r2SCAN run on diamond (carbon), nearest-neighbor O_{C}–N_{C} pair, charge 0, Cs symmetry, atom: the defect's O, with 2 C as neighbours finished: on-site force constant (stiffest axis, with all other atoms held) = 43.4 eV/Å², on-site force constant (middle axis, with all other atoms held) = 33.5 eV/Å², on-site force constant (softest axis, with all other atoms held) = 16.5 eV/Å²